Simulation summary

PET-MAD-S 1.6 (machine-learned potential) run on As2 Ga4 N3 Sb3 (space group No. 8) finished: formation energy = 0.08 eV per atom
r²SCAN run on Pb2ZrTiO6 (space group P4/mmm) (remark: doubtful: it includes the strain energy of another functional's geometry) finished: formation energy = -2.64 eV per atom
PET-OMAD-S (machine-learned potential) run on Y5AlN6 (space group P31m) finished: formation energy = -1.62 eV per atom
vdW-DF-cx run on Br6 Cs3 P1 (space group No. 225) finished: formation energy = -1.67 eV per atom
PET-OMAD-S (machine-learned potential) run on Cl3 Li2 (space group No. 167) finished: formation energy = -1.28 eV per atom
PBEsol run on Al3 As1 P2 (space group No. 156) finished: formation energy = -0.52 eV per atom
PET-OMAD-S (machine-learned potential) run on Ag1 Bi1 Hg1 S3 (space group No. 9) finished: formation energy = -0.22 eV per atom
r2SCAN+rVV10 run on Pb3 S2 Te1 (space group No. 139) finished: formation energy = -0.59 eV per atom
MACE-MPA-0 (machine-learned potential) run on O1 Sb2 Si2 (space group No. 139) finished: formation energy = -0.40 eV per atom
PBE run on WTiMo2Se8 (space group Pm) (remark: doubtful: it includes the strain energy of another functional's geometry) finished: formation energy = -0.61 eV per atom
PBE run on Hg8Se2Te3S3 (space group Pm) (remark: doubtful) finished: formation energy = -0.14 eV per atom
PBE run on HfNb4C2N3 (space group R3m) (remark: doubtful: it includes the strain energy of another functional's geometry) finished: formation energy = -1.00 eV per atom